According to HSE06, CrTaHfN3 (space group C2/m, #12) (remark: doubtful) has an enthalpy of formation of -1.1 eV atom⁻¹.
At the HSE06 level, PbK2SSe (space group P2_1/m, #11) shows a theoretical Eg of 1.7 eV.
According to r2SCAN, the (100) surface of Ca4GeS5 (space group I4) (4.4 Å film) has a mean nearest-neighbour (NN) spacing of 2.615 Å, a slab thickness between the outermost nuclei of 4.112 Å and a smallest interatomic separation of 2.202 Å.
At the PBE0 level, HfBaS3 (space group Cmmm, #65) shows a theoretical widest gap in the density of states around EF of 2.318 eV and a theoretical E_LUMO − E_HOMO of 2.318 eV.
At the r2SCAN level, the (110) facet of AlAuCaSr (space group Amm2, #38) (6.2 Å thick film) shows a density of states N(E) averaged over approximately EF ± 0.2 eV of 0.788 states/eV per atom.
At the PBEsol level, a Mo_Ti center in B2 CoTi (space group Pm-3m, #221) (1/16 substitution) shows an energy of substitution of 1.2 eV.
At the DD-r2SCANH level, a Cl_O center (site 2 of 4) in UI2O8 (space group P2_1/c, #14) (1/32 substitution) (remark: doubtful) shows a theoretical widest gap in the density of states around EF of 3.606 eV.
At the r2SCAN+SOC level, a Ga_Zn center in Ir2ZnTe4 (space group I4_1/amd, #141) (1/4 substitution) (remark: doubtful: it includes the strain energy of another functional's geometry) shows an energy of substitution of 0.7 eV.